compound	symmetry	functional	net moment [μB/atom]
monoclinic PtCo$_3$SiGe	Pm, monoclinic	DFT (r2SCAN)	0.45